1. cubic AlPt (P2₁3), freestanding [110]-oriented nanowire, 0.61 nm in diameter,, 14 atoms per repeat, as Al7Pt7, 300 K, current along the wire: PBEsol + non-self-consistent spin-orbit coupling on rescaled r2SCAN geometries (remark: not checked against measurements; partly reconstructed from the ideal cut) conductance in the ballistic limit (Fermi energy shifted by -0.2 eV) 2.65 G₀, conductance in the ballistic limit (Fermi energy shifted by -0.1 eV) 2.24 G₀, conductance in the ballistic limit (Fermi energy shifted by +0.1 eV) 2.37 G₀, conductance in the ballistic limit (Fermi energy shifted by +0.2 eV) 3.04 G₀
2. isolated Li⁰–Bi⁰ atom pair, lowest electronic state found, head-on collision, by centre-of-mass energy: scalar-relativistic PBE0 (remark: not checked against measurements) turning-point distance for a collision energy of 300 eV 0.573 Å, turning-point distance for a collision energy of 1000 eV 0.3695 Å, turning-point distance for a collision energy of 3000 eV 0.2299 Å
3. monoclinic Bi₄I (C2/m), r2SCAN structure, axes b < c < a: HSE06 + Boltzmann transport with a constant mean free path (remark: the same calculation in r2SCAN missed its lab check; without dispersion, so weakly bound layers or chains may lie too far apart; the mean Hall coefficient's sign depends on the scattering that is assumed; so anisotropic that a polycrystal's value can lie far from the mean) direction-averaged ordinary low-field Hall coefficient RH at 295 K (negative for electrons) 21.1 ×10⁻¹⁰ m³/C
4. solid C3H9B3Cl3N3 (SMILES CN1B(Cl)N(C)B(Cl)N(C)B1Cl), molecular crystal, space group P-1, 4 formula units per primitive cell: PBE0-D4//rev-vdW-DF2 (remark: the same calculation in rev-vdW-DF2 missed its lab check on differences between like compounds; melting and decomposition are ignored) decadic logarithm of the saturation pressure p_sat in Pa at 25 °C 0.9, decadic logarithm of the saturation pressure p_sat in Pa at 50 °C 2.1, decadic logarithm of the saturation pressure p_sat in Pa at 100 °C 3.8, decadic logarithm of the saturation pressure p_sat in Pa at 150 °C 5.2, sublimation temperature at 1 Torr vapor pressure 325 K
5. bare (101̄0) surface of wurtzite ZnO, etch step PF3(g) → F (on 2 Zn) + PF2 (on 1 O and 1 Zn) (PF3 breaking its P-F bond), 1.34 nm² cell: r2SCAN+rVV10 (remark: the saddle covers only a later part of the step) scissile F–P bond length in the transition structure 2.41 Å
6. ScBr₃···N₂H₄ precursor complex on the gas-phase protolysis pathway to Sc(NH₂NH)Br₂ + HBr, singlet: ωB97M-V//ωB97X-D3(BJ) (remark: not checked against measurements) ΔH(298 K) relative to separated reactants -161.0 kJ mol⁻¹
7. cyclo[CH₂CH₂CH₂CH₂CH₂]* on Si-terminated Mo₃Si(110): rev-vdW-DF2 (remark: this method missed its lab check) adsorption energy E_ads (negative = bound) -0.48 eV, formation energy referenced to gas-phase CH₄ and H₂ 2.97 eV
8. reaction H2* → 2 H* on Ru(0001) precovered with 2.0 tmm per nm², 1.02 nm² cell, tmm: trimethylenemethane: r2SCAN+rVV10//rev-vdW-DF2 (remark: the same calculation in rev-vdW-DF2 missed its lab check on clean surfaces' barriers; the top lies below the separated reactants or products) energy barrier for the surface reaction from the adsorbed initial state -0.01 eV, Ea of the reverse step, with the products adsorbed apart as the reference 0.88 eV, transition-state energy referenced to the vapour-phase reactant -0.58 eV, transition-state destabilization relative to the clean surface, both energies referenced to the gas (positive = less stable) 0.09 eV
9. beta-trisilicon tetranitride, substitutional C impurity at the Si site (CSi), neutral, 1e20 defects/cm³, 300 K, relaxation-time approximation: PBEsol (partly with r2SCAN force constants) + T-matrix and Boltzmann transport (remark: the same calculation in r2SCAN missed its lab check; this method makes the pure crystal's conductivity far too high) upper cutoff frequency for 50% of the cumulative phonon thermal conductivity 4.2 THz, phonon MFP at 50% thermal conductivity accumulation 250 nm
10. wurtzite AlN co-doped with Ca (16.7% of cation sites) and Ti (16.7% of cation sites), (0001) film at -2% biaxial strain, one quasi-random Al32Ca8Ti8N48 cell, single domain: r2SCAN+rVV10 e33^clamped-ion -0.69 C m⁻², internal-strain term of e33 1.82 C m⁻², elastic stiffness coefficient C33, clamped-ion contribution 405 GPa
11. the gas-phase dissociative ionization e⁻ + CuCl(PF3) → CuCl⁺ + PF3 + 2 e⁻: PBE0-D3(BJ)//ωB97X-D3(BJ) (remark: not checked against measurements) thermochemical threshold at 0 K 11.56 eV
12. bare tetragonal W2N(001), of the β-Mo2N type, reaction MoO2Cl2 → MoO2Cl* + Cl*, 1.46 nm² cell, gas at 10 Pa: transition-state theory on r2SCAN+rVV10 (remark: this method missed its lab check on sticking probabilities; a lower path may exist; the product can fall back, so it assumes a further step that takes 1 s; the product is barely a minimum; the slab has a lower form) log10 of the net turnover frequency in s⁻¹ at 150 °C, neglecting competing reactions -4.5, log10 of the net turnover frequency in s⁻¹ at 250 °C, neglecting competing reactions -3.5, log10 of the net turnover frequency in s⁻¹ at 350 °C, neglecting competing reactions -2.9, log10 of the net turnover frequency in s⁻¹ at 450 °C, neglecting competing reactions -2.4
13. orthorhombic NiZrSi (Pnma), r2SCAN structure, axes b < a < c: LAK + Boltzmann transport with a constant mean free path (remark: the same calculation in r2SCAN missed its lab check) ordinary low-field Hall coefficient RH for B ∥ a at 295 K (negative for electrons) -120 ×10⁻¹⁰ m³/C, ordinary Hall coefficient for B ∥ b and ωcτ ≪ 1 at 295 K (RH < 0 for electrons) 15.7 ×10⁻¹⁰ m³/C, ordinary Hall resistivity per unit field ρH/B at 295 K for weak B along c (negative for electron-like conduction) 56.5 ×10⁻¹⁰ m³/C, direction-averaged ordinary low-field Hall coefficient RH at 295 K (negative for electrons) -15.8 ×10⁻¹⁰ m³/C
14. gas-phase dissociative electron attachment e⁻ + Ru(EtCp)Me → RuMe + EtCp⁻: ωB97M-V//ωB97X-D3(BJ) (remark: not checked against measurements) thermochemical threshold at 0 K 2.23 eV
15. gas-phase dissociation Nb(NtBu)(OH)2 → Nb(NtBu)(OH) + OH: PBE0-D3(BJ)//ωB97X-D3(BJ) (remark: not checked against measurements; a ground state's spin is unsure) ΔE_diss(0 K) 5.22 eV
16. the reaction Hf(N(CH3)2)(NH2)* → Hf(HN(CH3)2)(NH)* on Hf/N-terminated HfN(100): optB88-vdW//rev-vdW-DF2 (remark: the same calculation in rev-vdW-DF2 missed its lab check; the program warned about an electronic state) energy barrier for the surface reaction from the adsorbed initial state 2.14 eV
17. amorphous phase of In-Ga-Zn-O with 1:2:1 cation stoichiometry, O atom (neighbours Ga at 1.89 Å (which has 4 O), In at 2.14 Å (6 O), In at 2.18 Å (5 O), In at 2.47 Å (6 O)), defect-free, quenched sample 4: DFT (r2SCAN) (remark: not checked against measurements; a learned potential made the glass) initial-state O 1s core-level shift (CLS) from the mean O binding energy in the defect-free film 0.39 eV
18. alpha-quartz germanium oxide, interstitial Zn (Znᵢ): hybrid DFT (HSE06) (remark: a lower state may be missing; the host's gap may be too narrow; this method missed its lab check) (2+/0) defect level above the top of the valence band 4.17 eV, (2+/0) defect level below the bottom of the conduction band 1.69 eV
19. Nb at the Σ3 (112)[1-10] symmetric tilt grain boundary in bcc Mo, one solute atom per 0.73 nm²: DFT (PBEsol) (remark: only its sign in r2SCAN was checked against measurements) effect of solute on work of separation, per solute atom, Rice-Wang (positive = cohesion-enhancing, negative = embrittling), ground-state solute site on either fracture surface -0.18 eV
20. the reaction Al(CH3)2ClI* → Al(CH3)2Cl* + I* on Al-terminated Al3Ta(110): harmonic transition-state theory on r2SCAN+rVV10//rev-vdW-DF2 (remark: the same calculation in rev-vdW-DF2 missed its lab check on barriers; an earlier saddle may be higher; only an estimate, as no saddle converged) log10 k_fwd (s⁻¹) at 200 °C 11.2, log10 k_fwd (s⁻¹) at 300 °C 11.2, log10 k_fwd (s⁻¹) at 400 °C 11.2, log10 of the reverse reaction rate per site in s⁻¹ at unit coverages and 300 °C 7.5
21. Cu2ScAl (Fm-3m): hybrid DFT (HSE06) (remark: not checked against measurements) ρ₀λ product (constant mean free path approximation) 13.4 ×10⁻¹⁶ Ω m²
22. clean Cu(111) surface, reaction Ru(dmbd)(CO)3 → Ru(CO)3* + dmbd* (Ru(dmbd)(CO)3 = tricarbonyl(2,3-dimethylbutadiene)ruthenium) at a full inhibitor layer of pyridine (bound by pyridine → C5H4N* + ½ H2; 4.7 per nm²), 1.48 nm² cell: optB88-vdW//r2SCAN+rVV10 (remark: not checked against measurements; a surface atom is drawn up, over an unknown barrier; from a constrained structure, not a true saddle) transition-state level, with the zero of energy at the separated reactants 2.68 eV, activation energy Ea referenced to the adsorbed state 3.33 eV
23. reaction Al(CH3)2(Cp)* → Al(CH3)2* + (Cp)* on Al-terminated γ-TiAl(110): harmonic transition-state theory on optB88-vdW//rev-vdW-DF2 (remark: the same calculation in rev-vdW-DF2 missed its lab check on barriers; only an estimate, as no saddle converged; further bonds break past the saddle) log10 k_fwd (s⁻¹) at 200 °C 8.9, log10 k_fwd (s⁻¹) at 300 °C 9.6, log10 k_fwd (s⁻¹) at 400 °C 10.0, log10 of the reverse reaction rate per site in s⁻¹ at unit coverages and 300 °C 6.8, log10 of the reactive uptake coefficient per gas-surface collision at T = 300 °C -0.5
24. vacancy-compensated Cr-doped Hf₀.₅Zr₀.₅O₂ (monoclinic, P21/c) with 12.5% Cr on cation sites and 3.12% vacancies on O sites, stress-free, one quasi-random Hf14Zr14Cr4O62 cell: DFT (r2SCAN) (remark: not checked against measurements) mean high-frequency relative permittivity 4.80